CaMg3Ga4 (P4/mmm)
functional: DFT (r2SCAN)
states at the Fermi level: 0.32 per eV per atom

TiNbB2 (Amm2, No. 38)
functional: DFT (r2SCAN)
states at the Fermi level: 0.40 per eV per atom

DyAu2Si2 (I4/mmm, No. 139)
functional: DFT (r2SCAN)
states at the Fermi level: 0.23 per eV per atom

Pd5InSi (P4/mmm, No. 123)
functional: DFT (r2SCAN)
states at the Fermi level: 0.27 per eV per atom

V2Mn3Ga3 (Immm)
functional: DFT (r2SCAN)
states at the Fermi level: 0.32 per eV per atom

AgCuRhO4 (Imma)
functional: r2SCAN+U
states at the Fermi level: 0.45 per eV per atom

Ti5TaPt2 (P-4m2, No. 115)
functional: DFT (r2SCAN)
states at the Fermi level: 0.72 per eV per atom

NbW2MoB4 (Amm2, No. 38)
functional: DFT (r2SCAN)
states at the Fermi level: 0.34 per eV per atom

Sc5SeS5 (C2/m, No. 12)
functional: DFT (r2SCAN)
states at the Fermi level: 0.37 per eV per atom

V6P2N (C2/m, No. 12)
functional: DFT (r2SCAN)
states at the Fermi level: 0.57 per eV per atom

Sr3Cu2Al2 (Pbcm, No. 57)
functional: DFT (r2SCAN)
states at the Fermi level: 0.56 per eV per atom

IrPd2Pt9 (P4/mmm, No. 123)
functional: DFT (r2SCAN)
states at the Fermi level: 1.75 per eV per atom

FeCoAlSi (F-43m, No. 216)
functional: DFT (r2SCAN)
states at the Fermi level: 0.21 per eV per atom

Sc8As3PS4 (R-3m, No. 166)
functional: DFT (r2SCAN)
states at the Fermi level: 0.36 per eV per atom

La2AgZn (Pmm2, No. 25)
functional: DFT (r2SCAN)
states at the Fermi level: 0.68 per eV per atom

Hf3TiC2Se2 (P3m1)
functional: DFT (r2SCAN)
states at the Fermi level: 0.19 per eV per atom

HfZr3Sn2C2 (P3m1)
functional: DFT (r2SCAN)
states at the Fermi level: 0.39 per eV per atom

Nb2Ru5SnB2 (P4/mbm, No. 127)
functional: DFT (r2SCAN)
states at the Fermi level: 0.32 per eV per atom

LaPdZn (P-62m, No. 189)
functional: DFT (r2SCAN)
states at the Fermi level: 0.67 per eV per atom

PaPuS3 (Pnma, No. 62)
functional: DFT (r2SCAN)
states at the Fermi level: 0.43 per eV per atom

La2PtSn2 (C2/m, No. 12)
functional: DFT (r2SCAN)
states at the Fermi level: 0.62 per eV per atom

C40 HfSn2
functional: DFT (r2SCAN)
states at the Fermi level: 0.38 per eV per atom

Ca3Ag (Pnma, No. 62)
functional: DFT (r2SCAN)
states at the Fermi level: 0.91 per eV per atom

Co2Ni4Zn (C2/m)
functional: DFT (r2SCAN)
states at the Fermi level: 0.81 per eV per atom